We ran PBEsol+DMFT at 600 K with a fixed double counting on ZrTi2O (space group Cmmm) and found that its magnetic-ion PDOS normalized to the total DOS at the poorer DMFT gap edge (0 when the gap is absent or determined by a wide band) is 0.00 %.